First-principles data

Q: What does r2SCAN give for IrFeLaGe2 (#119)?
A: The resistivity times mean free path along worst axis is 46.2 ×10⁻¹⁶ Ω m².

Q: What does r2SCAN give for Ir2CrTi3 (#123)?
A: The resistivity times mean free path along worst axis is 33.7 ×10⁻¹⁶ Ω m² and the spin polarisation of current is -26 %.